First-principles data

According to LDA+SOC, half-Heusler TaFeSb has an electron effective mass of 0.35 m_e.